formula	space group	system	method	remark	result
Ni3(O2)4	R-3, No. 148	neutral oxygen vacancy	r²SCAN	-	change in total cell magnetization due to one vacancy 0.22 Bohr magnetons
Sb3Te2S2	C2/m, No. 12	-	a learned potential, on slabs that it relaxed and DFT didn't	-	area-weighted surface energy of the Wulff shape (MLIP-relaxed slabs, no DFT relaxation) 0.263 J/m^2; percentage area of the dominant form in the equilibrium habit, from slabs optimised with a machine-learned interatomic potential and not DFT 17 %; equilibrium crystal shape (ECS) flatness (slabs relaxed by ML potential, not DFT) 1.03; elongation of the Wulff polyhedron based on surface slabs relaxed by a machine-learned force field instead of DFT 1.13; Wulff shape sphericity (MLIP-relaxed slabs, no DFT relaxation) 0.95
ζ-Fe2N-type W2C	-	(121)-oriented surface, slab: large	BEEF-vdW, on RPBE's structures	-	BEEF-vdW hydrogen adsorption energy E_ads -0.75 eV
La2CoGaO6	R-3, No. 148	(01-12)-oriented surface, against: InP	HSE06, as a correction to r2SCAN+rVV10	a learned potential puts a cut that couldn't be used 0.40 J/m² lower	ionization potential from the HSE06 hybrid functional 5.07 eV; E_vac − EC (HSE06) 1.37 eV
Hf36ZnSi17C18	P-6m2	-	r²SCAN	-	modulus of rigidity (G) 114 GPa; Young modulus 280 GPa
Pb7Ni8AlI8O48	P1, No. 1	-	HSE	-	heat of formation -0.73 eV/atom
MnCo2Ga4	R-3m	(01-18) surface	r²SCAN	-	γ_surf 1.53 J/m^2
Al16Ti7OsO40	Fmm2	-	HSE	-	calculated energy gap 2.07 eV
Ba2Ti3Nb4O18	P21/c, No. 14	-	an optimally tuned hybrid (PBE-based)	-	tuned short-range exact-exchange mixing parameter 21.9 %; position variance ⟨r²⟩ − ⟨r⟩² of the tuning Wannier function 1.12 Å²
NpCuGe	P63/mmc, No. 194	-	r²SCAN	-	average volume per atom 20.0 Å3/atom
SrAl2Te4	P4/nbm	(100) surface	r2SCAN+rVV10	-	ionization energy 5.87 eV
YCu4Rh3(SO4)8	C2/m	-	HSE	-	calculated energy gap 1.80 eV
Cu2HgSnTe2S2	C2, No. 5	-	HSE	-	calculated direct band gap 0.56 eV
CuMg31O32	P4/mmm, No. 123	-	r²SCAN	-	heat of formation -2.90 eV/atom
Cu3SbSe4	Pmn21, No. 31	-	r²SCAN	-	compression modulus 65 GPa
PaPt2Al	P63/mmc	(10-12) surface	r²SCAN	-	work function φ 3.67 eV